Simulation summary

Crystal & Symmetry & Functional & Result \\
\hline
intermetallic Sc8RhGa2 & C2/m & r²SCAN & mean Bader basin volume (Sc) 14.8 Å³; mean Bader basin volume (Rh) 40.9 Å³; mean Bader basin volume (Ga) 36.5 Å³ \\
intermetallic MgZr2Zn6 & P6/mmm & r²SCAN & volume 16.9 Å³/atom \\
Cd4OF6 & P42/nmc & GW (G0W0 from r²SCAN) & theoretical least direct gap 4.60 eV; quasiparticle weight at valence top 0.77; quasiparticle weight at conduction bottom 0.86; theoretical band gap with spin-orbit coupling 4.58 eV; theoretical least direct gap with spin-orbit coupling 4.58 eV \\
manganese hafnium fluoride Mn2HfF8 & C2/m & r²SCAN+U & quadrupole coupling size (Hf) 1261 MHz; highest NQR line (Hf) 267 MHz \\
uranium tantalum sulfide U2TaS6 & P2_1/c & r²SCAN & nearest neighbours (Ta–S) 2.43 Å; nearest neighbours (U–S) 2.70 Å \\
Y2Au4InGa3 & P-4m2 & r²SCAN & resistivity times mean free path along worst axis 14.8 ×10⁻¹⁶ Ω m² \\
cesium tin molybdenum fluoride CsSn2MoF8 & P-1 & HSE & sizes of the largest moments within atomic spheres (Mo) 1.76 μB \\
intermetallic Pd5In & P-62m & r²SCAN & reflectance (450 nm) 56 %; reflectance (550 nm) 61 %; reflectance (633 nm) 63 %; reflectance (650 nm) 63 % \\